Calculated properties

We ran rev-vdW-DF2 on the Co–I bond cleavage CoI* → Co* + I* on the Co/Si-terminated (110) face of CoSi$_{2}$ and found that its breaking Co-I bond distance at the TS is 3.72 Å, its magnitude of the imaginary frequency at the transition state in the rigid-slab approximation is 21 cm^-1, its Q$_{ads}$^TS (Bader, net) is -0.54 e and its ZPE difference between transition state and initial state is 0.00 eV.